{"formula": "orthorhombic rubidium germanium iodide", "sg": "Pna21", "xc": "r2SCAN+rVV10", "magnetic moment per atom [μB per atom]": 0.00}
{"formula": "orthorhombic CsLiCd3Te4", "sg": "C222", "xc": "r2SCAN+rVV10", "magnetic moment per atom [μB per atom]": 0.00}